## zinc-blende GaAs (F-43m), vacancy of Ga, charge -1, spin 1, about C3v symmetry, nucleus: As with 4 Ga at 2.45 to 2.48 Å, 4.13 Å from the atom with the most spin, mean of 6 alike
DD-PBE0 on HSE06 geometries results
remark: probably depends on the cell's size
⁷⁵As NQCC: 11.7 MHz
net unpaired spin inside the atomic Voronoi polyhedron: 0.043 electrons